Calculations on CaRh3Si2 in P6/mmm with r²SCAN yield a net magnetization of 0.00 μB per atom.

With r2SCAN+rVV10, we obtain for Y3Pd2Ag3 in Cmcm (no spin) a theoretical density of 7.67 g/cm³, an E_coh of 4.42 eV atom⁻¹ and a density of states at the Fermi level of 0.684 per eV per atom.

Calculations on Nb4Re (0001) in R-3m with r²SCAN yield a surface energy σ of 2.69 J/m2.

Calculations on CeHf7O16 in Fm-3m with r2SCAN0 yield a net magnetization of 0.00 μB per atom.

With HSE, we obtain for Al2VO5 in Cmcm (remark: the magnetic order is undecided) a max. atomic moment of 0.77 μB, a saturation magnetisation μ_0M_s of 0.15 T and an energy gain of the FM state over the most stable alternative spin configuration of 0.0 meV per magnetic atom.

With r2SCAN+rVV10, we obtain for SrZnOSe (10-10) in P63mc a CBM depth below vacuum (semi-local functional) of 2.50 eV and an ionisation energy I at the semilocal level of 5.15 eV.

When SrF2 (Fm-3m) is measured, the formation enthalpy is -290.9 kcal/mol (CaF2 type, 298 K). With r2SCAN0, we obtain for cubic strontium fluoride a heat of formation of -4.32 eV atom⁻¹.

Calculations on Mn4C (310) in Pm-3m with r²SCAN yield a vacuum work function of 4.10 eV.

Calculations on CaRh6GeSb3 in P-6m2 with r²SCAN yield a heat of formation of -0.64 eV atom⁻¹.

With r²SCAN, we obtain for AgAuCd2 in Fm-3m a net magnetization of 0.00 μB per atom.

With r²SCAN, we obtain for Ba18Sr35MgO54 in P1 an atomic volume of 18.4 Å³ per atom.

With r²SCAN, we obtain for Sr4Cu2O7 in P21/c a theoretical density of 5.45 g/cm³, an energy above the lowest-energy combination of other phases of -33 meV per atom and an E_coh of 4.88 eV atom⁻¹.

Calculations on interstitial Si in HfZr5N4 in C2/m with r²SCAN yield a Si–host binding energy for a single guest atom of -0.67 eV, an excess volume of the cell with one added Si atom over the pristine cell of 17.0 Å³ and a difference in total cell magnetic moment (with minus without one interstitial Si atom) of 0.00 μB.

Calculations on Zn15PdO16 in P1 with r²SCAN yield a theoretical density of 5.83 g/cm³, an energy above the lowest-energy combination of other phases of 68 meV per atom and an E_coh of 3.74 eV atom⁻¹.

Calculations on BaCu2GeTe4 in Ama2 with r2SCAN+rVV10 yield a heat of formation of -0.56 eV atom⁻¹.

With r²SCAN, we obtain for MoZn6 in Fm-3m a heat of formation of -0.04 eV atom⁻¹.

Calculations on Ba3Au8 in Immm with r²SCAN yield a net magnetization of 0.00 μB per atom.

With GGA-PBEsol, we obtain for BaCu9Ge4 in I4/mcm a theoretical density of 8.24 g/cm³, an energy above the lowest-energy combination of other phases of -34 meV per atom and a density of states at the Fermi level of 0.20 per eV per atom.

With r²SCAN, we obtain for the (010) surface of SrCrO4 in P21/c (no spin) a surface energy σ of 0.38 J/m2.

With PBE0, we obtain for Ca3La2Ag3VF18 in Pm an atomic volume of 14.2 Å³ per atom.

Calculations on HfTi2NbO in P4/mmm (no spin) with r²SCAN yield a heat of formation of -1.12 eV atom⁻¹.

With r²SCAN, we obtain for NbWB2 in Amm2 a B0 of 315 GPa.

Calculations on GdHfRh2 (331) in Fm-3m with r²SCAN yield a vacuum work function of 3.30 eV.

With r2SCAN+rVV10, we obtain for Th2CN in R-3m a net magnetization of 0.00 μB per atom.